Simulation summary

1. CuLi$_8$ (C2/m): DFT (PBEsol) ⟨d$_{NN}$⟩ (Li site, 12-fold coordination) 2.956 Å